orthorhombic Ti5C4O (001) surface (#71), 22.8 Å film / hybrid DFT (HSE06) / calculated band gap: 0.00 eV
monoclinic Mg2Ac4Ni2O11N (#6), close pair / BEEF-vdW (remark: doubtful: it includes the strain energy of another functional's geometry) / interaction energy of the pair (negative for attraction): -2.524 eV
Sc4SbTe3 (I4/mmm), (100) surface, 14.5 Å film / DFT (r2SCAN) / calculated band gap: 0.00 eV
monoclinic MgAgInSe2S (#8) / DFT (LDA) (remark: doubtful: it includes the strain energy of another functional's geometry) / formation energy: -0.67 eV/atom